Computed values

MgPb3Sn2Se6 (space group P3m1); r²SCAN; lattice constant a: 4.242 Å; lattice constant c: 20.99 Å; density: 6.892 g/cm³; mean distance to the nearest neighbour: 2.980 Å